unsupported (100) nanosheet comprising 6 cationic layers of antipolar Pbca-HfO₂, indexed on a 10.0 × 5.2 × 5.0 Å cell, at +1.5% biaxial strain, bare | r²SCAN on r²SCAN+rVV10 geometries (remark: not checked against measurements; it may have no barrier to the lower form; only metastable) | surface energy per unit area (mean of both faces, relative to the equally strained crystal) 2.02 J/m^2 | energy difference ΔE relative to the undeformed monoclinic (P21/c) bulk crystal 627.0 meV per cation | absolute electrostatic potential energy difference between the vacuum regions on either side of the slab 0.00 eV
freestanding (011)-oriented ZrO₂ thin film 8 cation layers thick, cut from the ferroelectric orthorhombic Pca2_1 phase, polar axis c, with 1 × (F⁻ added on the positive face and H⁺ added on the negative face) per 38 Å² cell | r²SCAN on r²SCAN+rVV10 geometries (remark: not checked against measurements) | surface energy per unit area (mean of both faces, relative to the crystal and free HF at 0 K) 1.00 J/m^2 | energy above the monoclinic bulk (space group P21/c), with HF referenced to the free molecule at 0 K 343.9 meV per cation | ΔE_bulk of the parent phase relative to the m-phase (P21/c) 50.0 meV per cation
freestanding Hf₀.₅Zr₀.₅O₂ membrane with (001) faces and 6 cation layers, derived from the monoclinic P21/c polymorph, Hf and Zr in alternate planes, with 2 HF taken up on each face per 27 Å² cell | r²SCAN+rVV10 (remark: not checked against measurements) | surface energy per unit area (mean of both faces, relative to the crystal and free HF at 0 K) -0.68 J/m^2 | energy above the monoclinic bulk (space group P21/c), with HF referenced to the free molecule at 0 K -186.5 meV per cation | ΔE_bulk of the parent phase relative to the m-phase (P21/c) 0.4 meV per cation | reaction energy per HF taken up by the bare film (negative if exothermic) -2.158 eV